Computed values

crystal & symmetry & case & experimental value & method & remark & result \\
\hline
Ru₂CuAl₃ & P3m1 & using the Ag₂CuAl₃ cell parameters & - & r²SCAN+D3(BJ)-ATM+SOC & - & mean density of states in a window of roughly ±0.2 eV centred on EF 0.608 states/eV per atom \\
chalcopyrite zinc silicon arsenide & I-42d & at 6 GPa & - & PBEsol & without LO-TO splitting & highest optical phonon frequency at Γ 422 cm-1 \\
Si2GeSn & R-3m & - & - & LDA & - & ΔHf 0.12 eV/atom \\
TiAuIn₂ & P4/mmm & -2.4% [001] uniaxial strain & - & r2SCAN & - & minimum optical phonon frequency ω_min at the Γ point (imaginary modes negative) 55.86 cm-1 \\
GaAl₂AsSb₂ & P3m1 & - & - & B3LYP & - & computed Eg^dir 0.746 eV \\
LaCo₂Ga & R-3m & - & - & PBEsol & - & elastic constant C12 76.55 GPa; elastic constant C13 48.41 GPa; elastic constant C33 130.8 GPa; elastic constant C44 25.04 GPa; maximum local spin moment 0.449 Bohr magnetons; Poisson's ratio (Hill) 0.307 \\
BaLi₂AlS₄ & I222 & using the BaAg₂AlS₄ cell parameters & - & HSE06 & - & mean density of states in a window of roughly ±0.2 eV centred on EF 0.799 states/eV per atom \\
Na6OTe2 & P-3m1 & - & - & r2SCAN & - & ΔHf -1.18 eV/atom \\
Nb₄N₄S₃O & P1 & - & - & r2SCAN & doubtful: the cell and its end members may not have kept one structure & formation energy referenced to the P21/c phases of NbNO and NbNS 66.45 meV per atom \\
α-quartz germanium oxide & P3₁21 & (0001) biaxial strain, ε = +1.5% & unstrained GeO2 (hexagonal, quartz type, P3121): band gap = 6.6 eV & DD-RSH-CAM & - & computed E_gap 7.95 eV \\
CuHf₂As₃ & P-4m2 & using the CuHf₂Sb₃ cell parameters & - & HSE06 & - & mean density of states in a window of roughly ±0.2 eV centred on EF 0.261 states/eV per atom \\
LiCdAs & P63mc & - & - & PET-MAD-S 1.6 (machine-learned potential) & without LO-TO splitting & highest optical phonon frequency at Γ 292 cm-1 \\
InAl₅P₃Sb₃ & P3m1 & - & - & HSE06 & without LO-TO splitting & highest optical phonon frequency at Γ 445 cm-1 \\
HfCuZn₂ & F-43m & - & - & r2SCAN & - & volume 14.9 Å³ per atom \\
BeZn₂CdSe₄ & P-42m & - & - & r2SCAN & - & average electronic part of the relative permittivity 6.237; long-wavelength index of refraction (isotropic average) 2.497 \\
MgFePt2 & P4/mmm & -0.5% biaxial strain in the (001) plane & - & rVV10 & without LO-TO splitting & highest optical phonon frequency at Γ 292 cm-1 \\
NiAs-type barium monoxide & P6₃/mmc & - & BaO (phase not stated): band gap = 3.8 eV (123 to 303 K) & AK13 & - & computed E_gap 3.90 eV \\
Ag₂CdSiSeTe₃ & Cm & (100) biaxial strain, ε = -2.4% & - & HSE06 & - & computed Eg^dir 1.223 eV; total energy per atom referenced to zero strain 8.309 meV per atom; half-trace of the in-plane stress tensor (compression negative) -1.821 GPa \\
NaRa₂O₆I & Fm-3m & - & - & PET-MAD-S 1.6 (machine-learned potential) & - & shear modulus (VRH average) 46.27 GPa; Hill-averaged Young's modulus 114.3 GPa; elastic constant C11 127.0 GPa; elastic constant C12 44.22 GPa; elastic constant C44 49.84 GPa; Poisson's ratio (Hill) 0.235 \\
MgHf2C & R3m & - & - & PBEsol & - & elastic constant C13 35.86 GPa; elastic constant C33 178.7 GPa; elastic constant C44 11.70 GPa; Drude plasma energy ħω_p averaged over directions 3.715 eV; free-carrier plasma energy in the ab plane 4.188 eV; unscreened plasma frequency along c 2.515 eV \\
CrW₃Cu₄Al₄ & I4mm & - & - & BEEF-vdW & - & mean density of states in a window of roughly ±0.4 eV centred on EF 0.451 states/eV per atom; formation energy referenced to the P4/nmm phases of CrCuAl and WCuAl 10.76 meV per atom \\
NaAuO2 & C2/m & - & - & r2SCAN & - & volume 13.3 Å³ per atom \\
delafossite ScCuO₂ & R-3m & (11-20) biaxial strain, ε = +1.5% & - & rigid-ion Morse (force field) & without LO-TO splitting & highest optical phonon frequency at Γ 768 cm-1 \\
HfTa₂W₃ & Cmm2 & - & - & PBEsol & - & computed E_gap 0.00 eV \\